DFT results

When Ra3Bi2O6 (#63) (no spin) is calculated with r2SCAN meta-GGA, the formation enthalpy is -2.11 eV atom⁻¹.
When the (101) surface plane of silver aluminium telluride (#122) is calculated with r2SCAN meta-GGA, the γ_surf is 0.33 J m⁻².
We ran r2SCAN meta-GGA on LuV2Fe10 (#71) and found that its theoretical density is 8.06 g/cm³, its formation energy ΔEcp relative to the most competing phases is 60 meV/atom, its cohesive energy per atom is 4.67 eV atom⁻¹ and its total density of states (TDOS) at EF is 0.50 per eV per atom.
When lithium iron(III) pyrophosphate (#4) is calculated with r2SCAN+U, the incompressibility is 67 GPa.
When KTlRhMo2O3(PO4)3 (P21/m) is calculated with r2SCAN+U, the calculated VBM–CBM gap is 1.26 eV.
When NiAu2As2 (#2) is calculated with r2SCAN+rVV10, the magnetic moment per atom is 0.00 μB/atom.
We ran HSE06 hybrid DFT on NaFeSe2 (#1) and found that its calculated direct band gap is 1.72 eV.
We ran a test of r2SCAN+U's magnetic order (no splitting calculated) on Mo8O21 (Pc) (remark: not an altermagnet) and found that its average altermagnetic splitting ⟨ΔE⟩ from HSE06 is 0.000 eV.
When Nb3Mo2C (#12) is calculated with r2SCAN meta-GGA, the formation enthalpy is -0.30 eV atom⁻¹.
When Cu2FeF6 (#2) is calculated with r2SCAN+U, the magnetic moment per atom is 0.00 μB/atom.
When SrLa2Re4O12 (#6) is calculated with HSE06 hybrid DFT, the calculated direct band gap is 2.58 eV, the theoretical density is 8.83 g/cm³ and the formation energy ΔEcp relative to the most competing phases is 92 meV/atom.
We ran r2SCAN+rVV10 on AgZn2InSe4 (#186) and found that its magnetic moment per atom is 0.00 μB/atom.
We ran r2SCAN meta-GGA on ReIrAl4 (F222) and found that its atomic volume is 14.1 Å^3/atom.
When MnFe3Al (#14) is calculated with r2SCAN meta-GGA, the incompressibility is 123 GPa.
When VWNi2 (#65) is calculated with r2SCAN meta-GGA, the formation enthalpy is -0.04 eV atom⁻¹.
We ran r2SCAN meta-GGA on MnIn2AlO6 (#187) (remark: the magnetic order is undecided) and found that its magnetic moment per atom is 0.00 μB/atom.
When Sc4MnRh6Si6 (#229) (no spin) is calculated with r2SCAN meta-GGA, the formation enthalpy is -0.96 eV atom⁻¹.
We ran r2SCAN+U on BaTi2O4 (#38) and found that its magnetic moment per atom is 0.00 μB/atom.
We ran r2SCAN+U on CoFe3In3O10 (R3m) and found that its incompressibility is 181 GPa.
We ran r2SCAN+rVV10 on the (010) surface plane of BiPa2S6 (#2) and found that its γ_surf is 0.59 J m⁻².
When the (10-14) surface plane of Pd3Sn2S2 (#166) is calculated with r2SCAN+rVV10, the work function Φ is 4.72 eV.
We ran derived from r2SCAN and from diffusion Monte Carlo on cohesion (with LDA's fixed nodes) on aluminum orthoborate (#14) and found that its E_coh/V (DMC) is 0.858 eV/Å³.
When Y3NiHfN5 (R3m) is calculated with r2SCAN meta-GGA, the theoretical density is 6.08 g/cm³, the formation energy ΔEcp relative to the most competing phases is 266 meV/atom and the cohesive energy per atom is 6.09 eV atom⁻¹.
When MnFe4W3O16 (C2) is calculated with r2SCAN+U, the theoretical density is 6.88 g/cm³ and the formation energy ΔEcp relative to the most competing phases is 22 meV/atom.